Computed values

Task: estimate the r²SCAN result for monoclinic Co3Fe3Mn2Hf4 (C2/m) (remark: doubtful: it includes the strain energy of another functional's geometry).
Answer: energy relative to the P-1 ordering -0.359 meV per atom

Task: estimate the r2SCAN+rVV10 result for monoclinic Sn2S3Se (Pm) (remark: doubtful: it includes the strain energy of another functional's geometry).
Answer: energy relative to the P-1 ordering 2.001 meV per atom